| compound | system | method | remark | Bader charge q of the zirconium atom [e] | total Bader charge of the ligands [e] | displacement of the Zr atom away from the surface [Å] | minimum Zr-surface bond length [Å] | number of unbroken bonds between the Zr atom and the surface |
|---|---|---|---|---|---|---|---|---|
| β-ZrF4(100) slab | top Zr atom (originally bonded to 6 F) carrying 2 CH3CN, 1.54 nm² surface cell | r2SCAN+rVV10 | - | 2.89 | 0.19 | 0.11 | 2.09 | 5 |
| a-ZrF4 | top Zr atom (originally bonded to 6 F) carrying 4 H (the surface has 4 F fewer), 1.39 nm² surface cell | r2SCAN+rVV10 | one site of one small amorphous model | 2.58 | -2.10 | -0.63 | 2.11 | 3 |